Crystal & Symmetry & Case & expt. & Method & Remark & Result \\
\hline
Cu3CoSc4(110) surface & #123 & 8.9 Å thin film & - & HSE06 hybrid DFT & doubtful: it includes the strain energy of another functional's geometry & surface energy γ 1.49 J m⁻² \\
Bi2Y3S & #164 & - & - & AM05 & - & DOS within ~0.4 eV of E_F 0.340 states/eV per atom \\
B-type yttrium(III) oxide(001) surface & - & 22.5 Å thin film & Y2O3 (Ia-3): electron affinity 1.84 eV & HSE06 hybrid DFT & - & CBM depth below vacuum 1.28 eV \\
Ti4HfC2N3(110) surface & #107 & 4.3 Å thin film & - & HSE06 hybrid DFT & - & work function Φ 2.64 eV \\